Computed values

We ran DD-PBE0 on HSE06 geometries on Fe on Hf's site in monoclinic HfO2 (space group P21/c) (charge 0, spin 2, about C1 symmetry, nucleus: O with 1 Fe at 2.06 Å and 3 Hf at 2.17 to 2.42 Å, 2.06 Å from the atom with the most spin) (remark: the ground state is unsure) and found that its ¹⁷O A_iso is -4.88 MHz, its uniaxial hyperfine constant b of the oxygen-17 nucleus (A∥ = a + 2b) is 1.43 MHz, its ¹⁷O nuclear quadrupole coupling e²Qq/h is -4.06 MHz and its net spin within the atom's Voronoi cell is 0.007 electrons.
We ran PBEsol on HSE06 geometries on the Li(i)–V(Si) center in α-quartz SiO2 (charge -2, spin 1/2, about C1 symmetry, nucleus: O with 2 Si at 1.60 to 1.65 Å, 4.83 Å from the atom with the most spin) (remark: HSE06, which gave the structure, may spread the hole too far) and found that its ¹⁷O A_iso is -4.24 MHz, its uniaxial hyperfine constant b of the oxygen-17 nucleus (A∥ = a + 2b) is -3.02 MHz, its ¹⁷O nuclear quadrupole coupling e²Qq/h is -5.29 MHz and its net spin within the atom's Voronoi cell is 0.018 electrons.